First-principles data

We ran PBEsol on Ti3MoCN (Imm2) (+1.5% uniaxial strain along [010]) and found that its mean atomic volume is 13 A^3/atom.
We ran PBE on Ti6GaBSb (P-6) (at 4 GPa) and found that its density of electronic states g(E) within roughly 0.2 eV on either side of the Fermi level is 0.659 states/eV per atom.
When Sr2BiNbO6 (Amm2) is calculated with r2SCAN, the CBM effective mass is 0.84 m_e.
We ran LDA on BiVSe4 (P2/m) and found that its computed energy gap is 0.0 eV.
When Zn2SSe (P3m1) is calculated with PBE+D3(BJ), the wavenumber of the lowest-lying optical phonon at the Brillouin zone centre (negative if imaginary) is 47.82 1/cm.
We ran HSE06 on Cs2SiF6 (cesium silicofluoride) (Fm-3m) (-1% uniaxial strain along [111]) and found that its computed energy gap is 9.4 eV.
We ran PBEsol on PdNi3Si4 (Pm) (+2.4% uniaxial strain along [001]) and found that its mean atomic volume is 13 A^3/atom.
We ran WC on MgZnO2 (Pmc21) (on the lattice of CdZnO2) and found that its B_0 is 72 GPa.
We ran PET-MAD-S 1.6 (machine-learned potential) on WSiO4 (Pnc2) and found that its mean atomic volume is 9 A^3/atom.
We ran LDA on Co3Ni4Ge4 (P3m1) and found that its mean atomic volume is 12 A^3/atom.
When Co2TaGe2 (Pbcm) is calculated with PBE, the max. atomic spin moment m_s is 0.000 Bohr magnetons.
We ran PBEsol on Pd5Ge2Si3 (C2/m) (at 2 GPa) and found that its d_max from Pd to its first coordination shell is 2.924 Å and its change in cell volume is -1.403 %.
We ran PBE on Si6GeC5 (P31m) (+3% uniaxial strain along [11-20]) and found that its hole effective mass (harmonic mean over directions) is 0.522 m_e, its strain energy per atom is 11.34 meV/atom and its uniaxial stress (+ tensile, − compressive) is 10.27 GPa.
When GaAl2As3 (Cmcm) (at 6 GPa) is calculated with PBE, the unit-cell parameter a is 4.085 Å, the c lattice constant is 5.458 Å, the theoretical density is 4.580 g/cc and the average nearest-neighbor distance is 2.434 Å.
We ran PBE on YRe2SiC (Cmcm) (-2% biaxial strain in the (001) plane) and found that its density of electronic states g(E) within roughly 0.2 eV on either side of the Fermi level is 0.470 states/eV per atom and its avg. in-plane stress (+ = tension) is -7.381 GPa.
When NbN (niobium(III) nitride) (P6_3mc) is calculated with PBE, the density of electronic states g(E) within roughly 0.2 eV on either side of the Fermi level is 0.291 states/eV per atom and the Fermi velocity averaged over the Fermi surface is 3.116 10⁵ m/s.